Computed values

Q: What does RPBE give for NaBH4 (space group P42/nmc) (remark: in the model cell's axes, which needn't be the real crystal's)?
A: The elastic constant C11 is 27.3 GPa, the elastic constant C12 is 3.1 GPa, the elastic constant C13 is 11.6 GPa, the elastic constant C33 is 30.2 GPa, the elastic constant C44 is 8.3 GPa and the elastic constant C66 is 2.4 GPa.

Q: What does revPBE+D3 give for antiferroelectric potassium cyanide (remark: in the model cell's axes, which needn't be the real crystal's)?
A: The elastic constant C11 is 24.4 GPa, the elastic constant C12 is 2.3 GPa, the elastic constant C13 is 17.7 GPa, the elastic constant C33 is 37.2 GPa, the elastic constant C44 is 2.3 GPa and the elastic constant C66 is 3.6 GPa.